compound; space group; theory; Hill-averaged shear modulus G_H [GPa]; Hill-averaged Young's modulus [GPa]; C11 [GPa]; C12 [GPa]; C13 [GPa]; C33 [GPa]
chalcopyrite AgGaTe2; -; r2SCAN meta-GGA; 18.75; 49.60; 64.11; 37.09; 39.18; 60.25
Co5Pd2; R-3m; PET-OMat-S (machine-learned potential); 86.43; 224.2; 328.7; 133.4; 98.52; 339.6